First-principles data

compound, method, energy change from the start [eV]
"SiO2: α-quartz with 1 C, 1 Na and 1 O added, in charge state +1, structure 32755b", PBEsol, -0.02
"Si: silicon with 1 H added and 2 Si removed, in charge state −1, structure d4596a", PBEsol, -0.32
"Ge: germanium with 4 O and 1 Sn added, and 1 Ge removed, structure 73fcb7", r²SCAN, -0.70
"Cu: the Cu(111) surface with 2 Cu and 1 Si added, structure 8effdd", PBEsol, 0.05